DFT results

| crystal | space group | theory | result |
|---|---|---|---|
| RhCo<sub>3</sub>Ni | Imm2, #44 | MACE-MPA-0 (machine-learned potential) | shear modulus (Hill average) 105.1 GPa; Young's modulus (Hill average) 269.7 GPa; highest zone-centre vibration of the computed cell 222.2 cm⁻¹; energy of mixing from RhCo4 and RhNi4 in the Immm structure -1.502 meV/atom; Poisson's ratio (Hill average) 0.283; longitudinal speed of sound in a polycrystal 6.036 km/s |
| ordered Hf<sub>0.25</sub>Zr<sub>0.5</sub>Ti<sub>0.25</sub>N | Pmm2, #25 | PET-MAD-S 1.6 (machine-learned potential) | shear modulus (Hill average) 135.6 GPa; Young's modulus (Hill average) 337.1 GPa |
| BiGaO<sub>3</sub> | R32, #155 | SevenNet-0 (machine-learned potential) | shear modulus (Hill average) 43.27 GPa; Young's modulus (Hill average) 118.5 GPa; elastic constant C11 247.8 GPa; elastic constant C12 145.8 GPa; elastic constant C13 108.8 GPa; elastic constant C33 172.6 GPa |
| NaLi<sub>2</sub>Ga<sub>3</sub>S<sub>3</sub>Se<sub>3</sub> | P31m, #157 | MACE-MPA-0 (machine-learned potential) | shear modulus (Hill average) 20.50 GPa; Young's modulus (Hill average) 53.59 GPa; highest zone-centre vibration of the computed cell 278.4 cm⁻¹; energy of mixing from LiGaSSe and NaGaSSe in the P3m1 structure 10.91 meV/atom; Poisson's ratio (Hill average) 0.307; longitudinal speed of sound in a polycrystal 4.178 km/s |
| ordered Na<sub>0.75</sub>Li<sub>0.25</sub>Cl | Pm-3m, #221 | PBEsol | shear modulus (Hill average) 16.51 GPa; Young's modulus (Hill average) 41.31 GPa; highest zone-centre vibration of the computed cell 213.6 cm⁻¹; Poisson's ratio (Hill average) 0.251; longitudinal speed of sound in a polycrystal 4.782 km/s; transverse speed of sound in a polycrystal 2.759 km/s |
| ordered Ba<sub>0.5</sub>Sr<sub>0.5</sub>F<sub>2</sub> | R-3m, #166 | PET-MAD-S 1.6 (machine-learned potential) | shear modulus (Hill average) 30.84 GPa; Young's modulus (Hill average) 80.07 GPa; elastic constant C11 104.9 GPa; elastic constant C12 46.93 GPa; elastic constant C13 45.14 GPa; elastic constant C33 111.0 GPa |
| Ba<sub>5</sub>SrPbSnO<sub>2</sub> | P4/mmm, #123 | SevenNet-0+D3(BJ) (machine-learned potential) | shear modulus (Hill average) 17.78 GPa; Young's modulus (Hill average) 46.89 GPa; elastic constant C11 66.81 GPa; elastic constant C12 30.16 GPa; elastic constant C13 32.72 GPa; elastic constant C33 62.37 GPa |
| Rb2FCl | P4/mbm | PBE | shear modulus (Hill average) 6.84 GPa; Young's modulus (Hill average) 17.72 GPa; elastic constant C11 30.87 GPa; elastic constant C12 5.00 GPa; elastic constant C13 3.43 GPa; elastic constant C33 45.99 GPa |
| VNiSi | F-43m, #216 | MACE-MPA-0 (machine-learned potential) | shear modulus (Hill average) 61.03 GPa; Young's modulus (Hill average) 163.3 GPa; elastic constant C11 228.8 GPa; elastic constant C12 136.9 GPa; elastic constant C44 73.82 GPa; Poisson's ratio (Hill average) 0.338 |
| PbCdI₄ (lead cadmium iodide) | P2/m | PBE+D3(BJ) | shear modulus (Hill average) 7.51 GPa; Young's modulus (Hill average) 19.38 GPa; Poisson's ratio (Hill average) 0.290 |
| HfGeO<sub>4</sub> | Fmmm, #69 | MACE-MPA-0 (machine-learned potential) | shear modulus (Hill average) 11.39 GPa; Young's modulus (Hill average) 32.58 GPa; highest zone-centre vibration of the computed cell 928.8 cm⁻¹; Poisson's ratio (Hill average) 0.429; longitudinal speed of sound in a polycrystal 5.295 km/s; transverse speed of sound in a polycrystal 1.861 km/s |
| Na<sub>3</sub>Ta<sub>2</sub>NbO<sub>9</sub> | P-3m1, #164 | MACE-MPA-0 (machine-learned potential) | shear modulus (Hill average) 100.9 GPa; Young's modulus (Hill average) 256.0 GPa; highest zone-centre vibration of the computed cell 926.0 cm⁻¹ |